Simulation summary

Calculations on LaPt₃Zn₂ in Cmmm (uniaxial strain ε = -0.8% along [010]) with GGA-PBEsol yield a cell parameter a of 5.268 Å, a b of 9.281 Å, a unit-cell edge length c of 4.341 Å, a D_calc of 13.38 g/cm³, an average nearest-neighbor distance of 2.691 Å and a minimum first-shell coordination distance d_min of Pt of 2.624 Å.

With GGA-PBEsol, we obtain for CaSeTeZn in R3m (P = 3 GPa) a cell parameter a of 4.031 Å, a unit-cell edge length c of 19.81 Å, a D_calc of 5.575 g/cm³, an average nearest-neighbor distance of 2.770 Å, a minimum first-shell coordination distance d_min of Zn of 2.737 Å and a maximum distance from Zn to its first-shell neighbors of 2.755 Å.

With GGA-PBE, we obtain for Hf₂O₆Ti in Immm a cell parameter a of 3.562 Å, a b of 5.013 Å, a unit-cell edge length c of 10.58 Å, a D_calc of 8.800 g/cm³ and an average nearest-neighbor distance of 2.138 Å.

Calculations on Cr₅N₆Ta in P6̄m2 (biaxially strained by -3% in the (0001) plane) with GGA-PBE yield a cell parameter a of 2.663 Å, a unit-cell edge length c of 16.05 Å, a D_calc of 8.840 g/cm³, an average nearest-neighbor distance of 2.021 Å, a minimum first-shell coordination distance d_min of Ta of 2.182 Å and a maximum distance from Ta to its first-shell neighbors of 2.182 Å.

With GGA-PBE, we obtain for Al₁₆Co₉La₂ in Immm a cell parameter a of 4.015 Å, a b of 10.99 Å and a unit-cell edge length c of 18.19 Å.

With GGA-PBEsol, we obtain for C₂SiTi in P3m1 a cell parameter a of 3.183 Å, a unit-cell edge length c of 15.85 Å, a D_calc of 3.582 g/cm³, an average nearest-neighbor distance of 1.934 Å, a minimum first-shell coordination distance d_min of C of 1.859 Å and a maximum distance from C to its first-shell neighbors of 2.072 Å.

Calculations on CdMn₃O₇ in R3̄ with PBE+U yield a cell parameter a of 7.719 Å and a unit-cell edge length c of 16.01 Å.

With GGA-PBEsol, we obtain for AgCaO₄P in Cmcm a cell parameter a of 5.639 Å, a b of 9.132 Å, a unit-cell edge length c of 6.899 Å, a D_calc of 4.542 g/cm³ and an average nearest-neighbor distance of 1.765 Å.

Calculations on Co₃LiO₄ in Cmmm (P = 20 GPa) with GGA-PBE yield a cell parameter a of 5.541 Å, a b of 7.990 Å, a unit-cell edge length c of 2.852 Å, a D_calc of 6.516 g/cm³, an average nearest-neighbor distance of 1.947 Å and an average of the 6 shortest interatomic distances from the Co site of 1.968 Å.

With GGA-PBE, we obtain for AuNi in R3̄m (biaxially strained by -3% in the (0001) plane) a cell parameter a of 2.725 Å, a unit-cell edge length c of 13.23 Å, a D_calc of 14.97 g/cm³, an average nearest-neighbor distance of 2.708 Å, a minimum first-shell coordination distance d_min of Ni of 2.708 Å and a maximum distance from Ni to its first-shell neighbors of 2.725 Å.

Calculations on an isolated sheet of PtS₈SnZr₂ with GGA-PBE yield a cell parameter a of 7.287 Å, a b of 12.56 Å, an average nearest-neighbor distance of 2.481 Å and a thickness d from the bottommost to the topmost atom of 2.992 Å.

Calculations on CsRb3V2F12 in P-4m2 with PBE+U yield a cell parameter a of 6.236 Å and a unit-cell edge length c of 9.047 Å.